Calculated properties

formula	symmetry	functional	calculated whole band gap of the insulating spin [eV]
Mn3V3Se8	R-3m	r²SCAN	2.03
Ni2PdNpO8	Cmmm	r2SCAN+U	0.36
Ce3NaRb4S8	R-3m	r2SCAN+rVV10	1.81
CrNa2PN4	I-4	r²SCAN	2.31
MnRbSe2	I-4m2	r2SCAN+rVV10	2.19
V5LiCl12	C2/m	r2SCAN+U+rVV10	3.20
RhCu3Ba2F12	R-3m	r2SCAN+U	2.77
CrTlBrCl2	P4/mmm	r2SCAN+U+rVV10	4.08
SnRhAcO6	P-31c	r²SCAN	2.98
Ti4Ag3LaO12	Im-3	r²SCAN	1.47
YbNpP2O8	C2	r²SCAN	3.85
Rb3ZrSb2Te6	C2/m	r2SCAN+rVV10	1.52
Tc2Ra3O9	R-3m	r²SCAN	2.02
Ti2CrNa3S6	C2/m	r²SCAN	1.93
Eu2CuS2O12H4	P21/c	r²SCAN	2.09
Magnéli phase V8O15	-	r2SCAN+U	2.73
Eu4RbF10	I4/mmm	r²SCAN	6.53
AmCuOS	P4/nmm	r²SCAN	2.14
TaPu3Li3S8	R-3m	r²SCAN	2.45
Fe4CuLa3Sr2O15	R-3m	r2SCAN+U	1.86
Au2NiMgO6	C2/c	r2SCAN+U	2.05
Rb2NaO8	C2/m	r²SCAN	4.73
Eu2VO7C	P-1	r²SCAN	3.23
NiCuLa2O6	R-3	r2SCAN+U	2.53
double perovskite IrCeSr2O6	-	r²SCAN	1.11
Ti4LuCa3O12	Pm	r2SCAN+U	3.67
RhCu6F12	R-3	r2SCAN+U	2.74
RuPu3Ca4N8	R-3m	r²SCAN	1.42
NiAg2NaF6	P21/c	r2SCAN+U	3.30
Cu2SbF8	C2/m	r²SCAN	1.59
Ru2LiKO8	C2/m	r²SCAN	2.64
Pa4NpO10	R-3m	r²SCAN	4.26